An added P atom in CoSi2 (Fm-3m) (having taken the site of one Co, which it pushed off) was studied in RPBE (remark: not checked against measurements; a host atom left its site as it relaxed; probably only metastable against splitting into two defects), where its relative formation energy of P (most stable site = 0) under extreme Co-rich conditions, at which a native defect forms at no energy cost equals 1.18 eV, its relative formation energy of P (most stable site = 0) under extreme Si-rich conditions, at which a native defect forms at no energy cost equals 1.11 eV and its defect formation energy relative to the lowest-energy P site, with chemical potentials halfway between their extremes equals 0.95 eV.